HSE06 gives Ga on As's site next to Ga on As's site in zinc-blende GaAs (F-43m) (charge -1, spin 1/2, about C1 symmetry, nucleus: Ga with 4 As at 2.44 to 2.46 Å, 6.13 Å from the atom with the most spin) (remark: sensitive to the k-mesh; the isotropic part lacks core polarization) a principal ⁶⁹Ga hyperfine value (smallest in size) of 37.8 MHz, a principal ⁶⁹Ga hyperfine value (middle in size) of 38.9 MHz and a principal ⁶⁹Ga hyperfine value (largest in size) of 68.4 MHz.